When RuO4 adsorbed on a full inhibitor layer of butyl(dimethylamino)dimethylsilane (bound by SiMe2(nBu)(NMe2) + H* → SiC6H15* + C2H7N; 0.7 per nm²) on methylated a-SiO2 (SiOCH model) with 2.8 Si-CH3 and 1.4 OH per nm² (A = 1.45 nm² per cell) is calculated with optB88-vdW//r2SCAN+rVV10 (remark: not checked against measurements; one patch of a glass that a learned potential made; the slab may have a lower form), the molecular adsorption energy (negative if bound) is -0.55 eV.